crystal	symmetry	case	method	calculated G0W0 direct quasiparticle gap [eV]
LiSbO₂	C2/c	-	G₀W₀@r2SCAN	4.73
MoO₃	R3c	gap: G0W0	G₀W₀@r2SCAN	4.18